Simulation summary

At the r2SCAN ΔSCF on r2SCAN+rVV10 geometries level, a surface Hf atom (bonded to 6 O, and to O of the adsorbate; 1.1 Å below the adsorbate-free surface's top heavy atom; one of 3 alike) beside the adsorbed product of the step Ti(OiPr)4 → Ti(OiPr)3* + OiPr* on bare monoclinic HfO2(-111) (coverage 0.76 per nm²) (remark: its lab check passed, but had no case like this; its calibration, in a metal, may not carry over; the product may have lower forms; less sure for a transition metal in a compound) shows a core-level Hf 4f7/2 binding energy (from the vacuum level of the adsorbate-free surface, calibrated to one measured line) of 21.54 eV.